Computed values

compound, symmetry, functional, doping-limit window width [eV]
Mg2 O3 Zn1, Cmc2_1, "derived from HSE06, and from the study of doping limits (r²SCAN, against HSE06's band edges)", 4.89